NbVC (niobium vanadium carbide) (P3m1, no. 156), (11-20) face, 7.6 Å film; DFT (LDA); work function: 3.26 eV
AuSn2Sb2 (gold tin antimonide) (C2/c, no. 15), (001) face, 6.5 Å film; DFT-PBEsol; work function: 4.37 eV
CrS2 (I-42d), (110) surface, 7.2 Å film; DFT (LDA); work function: 5.59 eV
InPb (C2/m), (010) surface, 6.9 Å film; DFT-PBEsol; work function: 3.90 eV